Simulation summary

Formula; Symmetry; Case; Method; Remark; Result
orthorhombic Sr2Zn2TiN4; Aea2; -; r²SCAN; -; "ρ_calc 5.32 g cm⁻³; cohesive energy (E_coh) 4.25 eV/atom"
monoclinic LaAgSb2O5; P2_1/c; -; r²SCAN+rVV10; -; net spin moment 0.00 Bohr magnetons per atom
monoclinic BiNb2O7; P2_1/c; -; r²SCAN+rVV10; -; "maximum on-site magnetic moment 0.56 μ_B; saturation magnetization 0.00 T; FM stabilisation energy against the most favourable competing order -3 meV per magnetic atom"
Mn3Ni14Be8Si3; P4/mmm; -; r²SCAN; the magnetic order is undecided; net spin moment 0.54 Bohr magnetons per atom
L12 NiPt3; Pm-3m; -; r²SCAN; -; bulk modulus B_0 254 GPa
monoclinic Ca2Y2MnFeZr2O12; Cc; -; r²SCAN; -; net spin moment 0.00 Bohr magnetons per atom
triclinic AgGeSiTe4; P1; -; r²SCAN+rVV10; -; calculated energy gap 0.00 eV
orthorhombic LuFeGe2; Cmcm; -; GGA-PBEsol; -; net spin moment 0.00 Bohr magnetons per atom
cubic ZnSc2S4; Fd-3m; -; r²SCAN; without LO-TO splitting; ω_max(Γ) 379 cm-1
cubic HfNi3; Pm-3m; -; r²SCAN; -; cell volume per atom 12.6 A^3/atom
tetragonal TiMo3Sn2; P4_2/mmc; -; r²SCAN; -; formation energy per atom 0.06 eV/atom
Y2MoO7; P21212; -; r²SCAN+rVV10; -; "maximum on-site magnetic moment 0.58 μ_B; saturation magnetization 0.00 T; FM stabilisation energy against the most favourable competing order -12 meV per magnetic atom"
monoclinic VWNi2; P2_1/m; no spin; r²SCAN; -; cell volume per atom 12.5 A^3/atom
monoclinic Y5FeRu; Cc; -; r²SCAN; -; net spin moment 0.00 Bohr magnetons per atom
orthorhombic ordered GeTe0.5S0.5; Pmc2_1; -; r²SCAN+rVV10; -; "ρ_calc 5.09 g cm⁻³; energy relative to the most stable decomposition products 80 meV atom⁻¹; cohesive energy (E_coh) 3.52 eV/atom"
(10-10) hexagonal BeMoN2 surface; P6_3mc; -; r²SCAN; -; valence band maximum below the vacuum level 3.91 eV